Computed values

formula; space group; case; theory; remark; typical Al–Al NN distance [Å]; typical separation of Al from its nearest Pt neighbour [Å]; typical Pt–Pt NN distance [Å]
AlPt; P2_13, no. 198; anti-site disordering, degree of long-range order η = 0.00, 1 for perfect order, 0 for a random alloy; PBEsol; "the lattice partly rebuilt itself on relaxing; a cell changed shape, which a film might not allow; not fully relaxed"; 2.77; 2.48; 2.76